Simulation summary

At the r2SCAN+rVV10 level, the reaction [C2H3O2]* + Hf(OiPr)4 → OiPr* + [C2H3O2]Hf(OiPr)3 (Hf(OiPr)4 = tetraisopropoxohafnium) at a full inhibitor layer of acetic acid (bound by AcOH + OH* → C2H3O2* + H2O; 3.4 per nm²), less one molecule per cell, on amorphous SiO₂ with 4.1×10¹⁴ OH/cm² (1.45 nm² of surface per supercell) (remark: an unconfirmed saddle; one patch of a glass that a learned potential made; the slab has a lower form) shows a Bader atomic charge of the Si atom taking part in the reaction, at the transition state of 3.31 e and a Bader atomic charge of the Hf atom taking part in the reaction, at the transition state of 2.68 e.
According to r2SCAN+rVV10, the reaction C5HF6O2* + H2 → Hhfac + H* at a full inhibitor layer of hexafluoroacetylacetone (enol) (bound by Hhfac + NH2* → C5HO2F6* + NH3; 1.7 per nm²) on NH₂/NH-terminated amorphous Si₃N₄ (4.3 NH₂/nm², 4.3 NH/nm²) (1.16 nm² of surface per supercell) (remark: one patch of a glass that a learned potential made; the slab has a lower form) has a Bader atomic charge of the Si atom taking part in the reaction, at the transition state of 3.15 e.